Calculated properties

At the PBEsol level, orthorhombic In3BP4 in Amm2 (remark: without LO-TO splitting) shows a highest Γ-point phonon frequency of 594 cm⁻¹.
At the r2SCAN+rVV10 level, trigonal Ge2S2SeTe in P3m1 shows a frequency of the lowest Γ-point optical mode (negative values denote imaginary frequencies) of 25.07 cm⁻¹.